Computed values

direct CN dissociation (CN* → C* + N*) on N-covered Rh(111) with 6.0 N adatoms per nm² before reaction, lateral cell area: 1.01 nm² | r²SCAN+rVV10//rev-vdW-DF2 (remark: the same calculation in rev-vdW-DF2 missed its lab check on clean surfaces' barriers; the layer rearranges into a lower form than its reference; the layer has a lower arrangement that the search missed; the slab's lower magnetic state isn't used) | reverse barrier height, Eb,rev, from products at infinite separation on the surface 1.78 eV
the reaction Ru(cyclo[C(CHCH3)CHCHCHCH])* → Ru* + cyclo[C(CHCH3)CHCHCHCH]* on Al-terminated RuAl(100) precovered with 7.4 Al per nm², 1.07 nm² cell | optB88-vdW//rev-vdW-DF2 (remark: the same calculation in rev-vdW-DF2 missed its lab check on clean surfaces' barriers; an adsorbed state may be short-lived; a lower path, on which other bonds change too, may exist; only an estimate, as no saddle converged) | reverse barrier height, Eb,rev, from products at infinite separation on the surface 1.00 eV
the reaction CHC(CH)N* → CHCCH* + N* on Si-terminated CoSi2(111) precovered with 16.1 Si per nm², 1.12 nm² cell | optB88-vdW//rev-vdW-DF2 (remark: the same calculation in rev-vdW-DF2 missed its lab check on clean surfaces' barriers; the surface itself rearranges; the products may have a lower form, or attract) | reverse barrier height, Eb,rev, from products at infinite separation on the surface 1.33 eV
reaction AlH(CH3)2* → Al(CH3)2* + H* on Al-terminated θ-CuAl2(001) precovered with 2.2 acac per nm², 1.83 nm² cell, acac: acetylacetonate | optB88-vdW//rev-vdW-DF2 (remark: the same calculation in rev-vdW-DF2 missed its lab check on clean surfaces' barriers; the surface itself rearranges; the layer has a lower arrangement that the search missed; counts from the reactant's rearranged layer) | reverse barrier height, Eb,rev, from products at infinite separation on the surface 0.61 eV